Computed values

At the PET-MAD-S 1.6 (machine-learned potential) level, B_i^{0} in Al7NiTi4 (space group Immm, orthorhombic) (36 atoms per supercell, pure elements as reference) shows an E_f of 0.51 eV.
According to PBEsol, Pu5Os3 (space group C2/c) has an a-axis lattice constant of 12.06 Å, a cell length b of 10.63 Å and a cell length c of 5.678 Å.